First-principles data

compound	symmetry	method	bulk modulus [GPa]
NiPt3	P63/mmc, #194	r2SCAN	241